Crystal; Space group; Functional; Lattice constant a [Å]; Lattice constant c [Å]; Density [g/cm³]; Mean distance to the nearest neighbour [Å]; Shortest distance between two atoms [Å]
Co3Si2; P-3m1; DFT (PBEsol); 3.730; 4.658; 6.893; 2.265; 2.250